Computed values

crystal, symmetry, system, method, result
MgSnN2, R3m, -, MACE-MPA-0 (machine-learned potential), "elastic constant C44 46.56 GPa; VRH Poisson's ratio 0.309; speed of sound (longitudinal, polycrystalline) 6.489 km/s; speed of sound (shear waves, polycrystal) 3.414 km/s; θ_D from the mean sound velocity 464.9 K"
Sn2PbSiGe4, Pm, -, r2SCAN+rVV10, formation enthalpy 0.2 eV/atom
FeCoO4, -, "sheet, +1% biaxial strain in its plane", DFT (PBE), net spin moment 0.5 μ_B/atom
CrFeBr6, -, nanosheet, DFT (PBE), highest spin moment of any atom 3.742 Bohr magnetons
ReMoO6, P2/m, -, DFT (PBE), average volume per atom 15 Å^3/atom
Ge3Si2C, Cm, +1.5% shear deformation between [001] and [010], DFT (PBEsol), shear component of the stress tensor 0.628 GPa
Hf3ZrO8, P-4m2, +2.4% biaxial strain parallel to (001), GW (G₀W₀@PBE), calculated band gap E_g 5.5 eV
SrMn2As2O8, R-3, -, PBE+U, highest spin moment of any atom 4.610 Bohr magnetons